Calculated properties

1. ilmenite-type ZnSnO$_3$ (space group R-3), +2% biaxial strain in the (0001) plane: PET-OMat-S (machine-learned potential) cell volume per atom 12.2 Å³ per atom